First-principles data

At the rev-vdW-DF2 level, substitutional Br at the Si site 0.4 Å below the Sc-terminated ScSi(010) surface (axes c < a < b, Br relaxes off the site) shows a Δz of Br from the topmost clean-surface atoms (positive outward) of 1.45 angstrom, a deviation of the bromine atom from the regular lattice position of 1.85 angstrom, a closest bromine–scandium contact distance of 2.99 angstrom, a net charge on bromine (Bader partitioning) of -0.83 e and a Δr_max (host atoms) of 0.09 angstrom.
According to rev-vdW-DF2, a single bromine solute atom on a substitutional site 2.5 Å below the (111) surface of molybdenum has a Δz of Br from the topmost clean-surface atoms (positive outward) of -2.51 angstrom, a deviation of the bromine atom from the regular lattice position of 0.06 angstrom, a closest bromine–molybdenum contact distance of 2.45 angstrom, a net charge on bromine (Bader partitioning) of -0.59 e and a Δr_max (host atoms) of 0.09 angstrom.
According to rev-vdW-DF2, the Br_Al defect in the topmost plane of the Al-terminated (110) surface of Al3Ti (structural relaxation displaces bromine from the site) has a Δz of Br from the topmost clean-surface atoms (positive outward) of 1.31 angstrom, a deviation of the bromine atom from the regular lattice position of 1.99 angstrom, a closest bromine–aluminum contact distance of 2.38 angstrom, a closest bromine–titanium contact distance of 2.80 angstrom, a net charge on bromine (Bader partitioning) of -0.77 e and a Δr_max (host atoms) of 0.22 angstrom.